a free-standing (-111) film of 6 cation layers cut from monoclinic (P21/c) HfO2, bare, doped with 2 Sc for Hf and 1 O vacancy per 44 Å² cell, dopants in the second cation layer
functional: r2SCAN on r2SCAN+rVV10 geometries
remark: the same calculation in r2SCAN+rVV10 missed its lab check
segregation energy from the film's middle (negative if favorable): -0.081 eV per Sc